Simulation summary

beta-gallium sesquioxide [C2/m], pair made of Mg replacing Ga and S replacing O, lowest-energy configuration for each charge state | HSE06 (remark: not checked against measurements) | lowest eigenvalue of the elastic dipole tensor in charge state +3, with the Fermi level at the VBM (positive for lattice expansion) 11.0 eV | second-largest principal value of the elastic dipole tensor Pij at q = +3 with the Fermi level at the valence band edge (positive sign for expansion) 19.2 eV | elastic dipole tensor, max. principal value (q = +3, EF at VBM, > 0 for expansion) 33.7 eV
carborundum [P6_3mc], Si-site Ge at the C core of the vacancy-type Frank partial dislocation, 4H, 1/4[0001] Burgers vector, ⟨11-20⟩ line, (0001) fault, lowest core configuration found, one defect per 12.3 Å of dislocation line | r2SCAN | Ge nearest-neighbour distance at the dislocation core (q = 0) 1.95 angstrom | net atomic charge of Ge at the dislocation core from Löwdin population analysis, charge state 0 0.56 e | separation between the most favourable binding site and the centre of the dislocation core in charge state 0 2.7 angstrom | percentage excess in Voronoi volume, in the pristine core, at its preferred site in charge state 0 10.4 %
Ti2CN [I41/amd], Pd migration by the interstitial mechanism, an ordered alloy | r2SCAN (remark: not checked against measurements) | migration energy along [100] 1.72 eV | migration energy for three-dimensional diffusion 1.97 eV | solution energy at the highest saddle point, relative to bulk Pd 9.96 eV | relative energy of the true interstitial configuration, referenced to the most stable configuration with the atom on a host site 1.02 eV | migration barrier for purely interstitial diffusion, without occupying a host lattice site 0.70 eV
Al4Sb3As [P-43m], Sn on Al's site, an ordered alloy, with the pure elements as reservoirs | r²SCAN+rVV10 with HSE06 band edges (remark: not checked against measurements) | formation energy with the Fermi level at midgap 0.81 eV | equilibrium charge state for a mid-gap Fermi level 1 e